DFT results

At the SOGGA level, the (110) surface plane of VRu2Zn (Fm-3m) (6.3 Å thick layer) shows a density of states within about 0.2 eV of the Fermi level of 0.771 states/eV per atom.
According to WC, Sr3GaO (Pm-3m) has a computed band gap of 0.00 eV.